## BaRuIrAs2, thin (100)-oriented layer, about 8 Å thick
HSEsol results
E_vac − EF: 4.05 eV

## Ni3Te2Se4(110) surface (C2/m, #12), 3.6 Å film
r2SCAN+rVV10 results
E_vac − EF: 4.86 eV